First-principles data

| Formula | Case | Theory | Remark | Ground-state QTAIM charge of I [e] | Bader charge of I with the core hole (hole charge included) [e] | ΔN<sub>Bader</sub> of the adsorbate (core-hole state minus ground state, overestimates charge transfer) | max–min spread in initial-state I 3d5/2 chemical shifts among like atoms [eV] |
|---|---|---|---|---|---|---|---|
| amorphous HfO2 with 6.7 OH per nm² | I atom (bonded to Ti; accepting 2 H bonds from O; one of 3 alike) of intact adsorbed TiI4, coverage 0.84 per nm² | r²SCAN on r²SCAN+rVV10 geometries | one small patch, and a learned potential made the glass | -0.53 | 0.07 | 0.15 | 0.16 |